Calculated properties

Q: What does HSE06 give for Ba2CdSe2F2 (#115)?
A: The lattice constant a is 4.277 Å, the unit cell dimension c is 9.635 Å, the volumetric mass density is 5.493 g/cm^3, the mean distance to the closest neighbouring atom is 2.666 Å, the smallest first-neighbour distance of barium is 2.639 Å and the maximum first-shell bond length around barium is 2.639 Å.